Calculated properties

cubic GaSb by r²SCAN+rVV10 -> D_calc 5.59 g/cm^3, ΔE vs. competing phases -206 meV/atom, energy of cohesion 3.12 eV/atom [experimental value: density = 5.614 g/cm³ (zincblende), cohesive energy = 134 kcal/mol, or 2.91 eV per atom]
CaLaNiFeO6 (Pc) by r²SCAN -> D_calc 5.90 g/cm^3, energy of cohesion 5.63 eV/atom
NaMoO3 (Pm-3m) by r²SCAN -> D_calc 4.80 g/cm^3, ΔE vs. competing phases 12 meV/atom, energy of cohesion 5.23 eV/atom, DOS at the Fermi level 0.21 per eV per atom
LiEuN (P42/mmc) by r²SCAN -> D_calc 5.82 g/cm^3, ΔE vs. competing phases 21 meV/atom, energy of cohesion 3.62 eV/atom, DOS at the Fermi level 0.25 per eV per atom